We ran DD-r2SCANH on monoclinic Ba<sub>2</sub>Cd<sub>2</sub>P<sub>2</sub>BrCl (Pm) and found that its calculated band gap E<sub>g</sub> is 2.3 eV.